Calculated properties

An ordered monolayer of the carboxylic acid C9H18O2 (R-COOH → RCOO* + H*, R = octyl, H* on a surface anion) on bare (110)-oriented RuO2 surface (areal density 5.1 nm⁻², 2-molecule supercell) was studied in rev-vdW-DF2 (remark: not checked against measurements; r2SCAN+rVV10's magnetism here may be an artefact; not every molecule is bonded to the surface; protons moved, so the layer isn't quite the equation's product; without spin, though the layer may be magnetic), where its per-molecule reaction energy ΔEr (from the uncoated surface and gaseous reactant, ΔEr < 0 favorable) equals -2.40 eV and its area-normalized reaction energy with respect to the uncoated substrate and the vapor (negative values favorable) equals -12.3 eV/nm².